{"compound": "orthorhombic MgCu₂SiS₄", "space_group": "Pmn2₁, orthorhombic", "system": "Rh atom occupying a Cu lattice site, 1 in 8", "method": "r²SCAN+rVV10", "net μ_spin per cell [Bohr magnetons]": 2, "maximum atom-resolved spin moment [Bohr magnetons]": 1.135}
{"compound": "monoclinic Sr₃CuPtO₆", "space_group": "C2/c, monoclinic", "system": "Sb atom occupying a Pt lattice site, 1 in 4", "method": "HSE06 hybrid DFT", "remark": "not the ground state", "theoretical E_LUMO − E_HOMO [eV]": 0.170, "net μ_spin per cell [Bohr magnetons]": 3, "maximum atom-resolved spin moment [Bohr magnetons]": 0.710}